{"compound": "CuAl2-type NiTa2", "method": "SevenNet-l3i5 (machine-learned potential)", "lowest zone-center optical phonon frequency (negative if imaginary) [cm⁻¹]": 84.29}
{"compound": "wurtzite ZnTe", "system": "sheared by +3.38% between the [0001] and [1-100] axes", "method": "PBEsol+D3", "strain energy E_s [meV per atom]": 1.785, "σ_shear [GPa]": 0.619}